Computed values

At the DFT (r2SCAN) level, the (001) surface plane of CaRhSi (P4/nmm, No. 129) shows a surface energy of 0.51 J/m².
At the DFT (r2SCAN) level, the (100) surface plane of LaPdSi3 (I4mm, No. 107) shows a surface energy of 1.06 J/m².
At the r²SCAN+rVV10 level, Ir2TlP2 (I4/mmm, No. 139) shows a density of 10.91 g/cm³, an energy above competing phases of 113 meV/atom, a cohesive energy of 5.33 eV/atom and a states at Fermi level of 0.18 per eV per atom.
At the HSE with 33% exact exchange level, CuGaSe2 grown at 490 °C (anion share 1, Cu share 1) with Be at a doping level of 10^19.23 cm⁻³ shows a log10 of the holes per cm³ of 19.22, an acceptor level of 0.0408 eV and a supersaturation of -0.0997 eV.
According to DFT (r2SCAN), KGaGeTe4 (I-4, No. 82) has a magnetic moment of 0.00 μB per atom.
At the r²SCAN+rVV10 level, the (103) surface plane of LaNi2Ge2 (I4/mmm, No. 139) (treated as non-magnetic) shows a surface energy of 1.28 J/m².
According to hybrid DFT (HSE06), SbO(AsO4) (P212121, No. 19) has a computed least direct gap of 4.11 eV.
At the the free ion's multiplets level, Tl7Sm6InSe14 (R-3) shows a free f ion's effective moment at 300 K of 1.6 μB.
At the DFT (r2SCAN) level, the (010) surface plane of Ac2Rh5B4 (Fmmm, No. 69) shows a surface energy of 1.55 J/m².
According to DFT-PBE, the (001) surface plane of CsNi4Ga2Se2 (P4/mmm, No. 123) (alternative slab cut, spin polarization off) has a surface energy of 0.48 J/m².
According to DFT-PBE, the (0001) surface plane of Rb2Rh3Pb5 (R-3m, No. 166) has a surface energy of 0.07 J/m².
According to r²SCAN+U, Ba5Ni3Ga2O14 (P-3m1, No. 164) has a formation energy of -2.10 eV per atom.
According to r²SCAN, Ge grown at 600 °C and doped with Ga to 10^20.25 cm⁻³ has a log10 of the holes per cm³ of 20.25.
At the DFT (r2SCAN) level, La2O2Te (I4/mmm, No. 139) shows a magnetic moment of 0.00 μB per atom.
At the DFT (r2SCAN) level, Y2Ru2Al (Immm, No. 71) shows a density of 6.74 g/cm³, a cohesive energy of 5.39 eV/atom and a states at Fermi level of 0.705 per eV per atom.
According to spin-polarised PBEsol, the Ir/Co3/Cu1/Ag1 stack under −1.5% strain has a work function of 4.63 eV and a cap's work of separation of 3.81 J/m².
According to DFT (r2SCAN), Os3IrB4 (Amm2, No. 38) has a magnetic moment of 0.00 μB per atom.
According to DFT (r2SCAN), TiV2Ru5Ge2 (I4/mmm, No. 139) has a formation energy of -0.54 eV per atom.
According to r²SCAN+rVV10, the (110) surface plane of Ta2MoAu (Fm-3m, No. 225) has a surface energy of 2.55 J/m².
When CuI (zincblende, F-43m) is measured, the electronic permittivity is 5.5. At the DFT (r2SCAN) level, CuI (P4/nmm) shows an electronic permittivity by r2SCAN of 5.88.
At the r²SCAN level, GaN, doped with 10^15.8 cm⁻³ Mg, grown at 850 °C with anion share 1 shows a Fermi level at 300 K of 0.259 eV and an acceptor level of 0.218 eV.
According to DFT-PBE, BaPb (Cmcm, No. 63) has a density of 6.73 g/cm³, an energy above competing phases of -50 meV/atom, a cohesive energy of 3.02 eV/atom and a states at Fermi level of 0.39 per eV per atom.
According to DFT (r2SCAN), CuGaCl4 (P-42c, No. 112) has a density of 3.06 g/cm³, an energy above competing phases of -32 meV/atom and a cohesive energy of 3.08 eV/atom.
According to DFT (r2SCAN), the (11-20) surface plane of Nd2MgTiO6 (R-3, No. 148) has a surface energy of 1.24 J/m².